First-principles data

Q: What does DFT-r2SCAN give for Fe4CoPd3 (space group P4/mmm)?
A: The magnetic moment per atom is 1.9 μ_B/atom.

Task: estimate the DFT (LDA) result for HfFe2Al intermetallic (space group Fm-3m, No. 225) (remark: doubtful: the smearing may have much effect on the result).
Answer: magnetic moment per atom 0.2 μ_B/atom